Calculated properties

According to r²SCAN+rVV10, for its lowest face, CsTi₃SnBi₃ in R3̄m has a surface energy γ of 0.16 J m⁻² and an electron work function of 1.42 eV.
According to r²SCAN+rVV10, for its lowest face, indium sulfide in Pbcn has a surface energy γ of 0.57 J m⁻² and an ionization potential of the surface of 6.38 eV.
According to r²SCAN, for its lowest face, aluminum has a surface energy γ of 0.94 J m⁻² and an electron work function of 4.09 eV. Experiment gives it a work function of 4.28 eV (clean metal electrode).
At the r²SCAN, for its lowest face level, MnGeO₄ in P4/m shows a surface energy γ of 0.55 J m⁻² and an ionization potential of the surface of 8.45 eV.
At the r²SCAN+rVV10, for its lowest face level, NaTbMgZr2B5 in P-3m1 shows a surface energy γ of 0.32 J m⁻² and an electron work function of 2.92 eV.
At the r²SCAN, for its lowest face level, In₂Zr₈N₉ in P6̄m2 shows a surface energy γ of 0.28 J m⁻² and an electron work function of 3.84 eV.
According to r²SCAN+rVV10, for its lowest face, InTa₃Si₆N₁₂ in P6̄2m has a surface energy γ of 0.18 J m⁻² and an electron work function of 3.32 eV.
At the r²SCAN, for its lowest face level, Hf₅BN₃ in P3m1 shows a surface energy γ of 1.72 J m⁻² and an electron work function of 3.50 eV.
According to r²SCAN, for its lowest face, Ti₄AuB₇ in P3̄m1 has a surface energy γ of 0.92 J m⁻² and an electron work function of 4.00 eV.
At the r²SCAN, for its lowest face level, KYPt₄ in R3̄m shows a surface energy γ of 0.67 J m⁻² and an electron work function of 2.22 eV.
At the r²SCAN, for its lowest face level, Ta3V14S32 in P-3m1 shows a surface energy γ of 0.20 J m⁻² and an electron work function of 5.46 eV.
According to r²SCAN+rVV10, for its lowest face, Rb₂Nb₄₀Sb₁₁Te₄I₂ in Imm2 has a surface energy γ of 0.12 J m⁻² and an electron work function of 4.73 eV.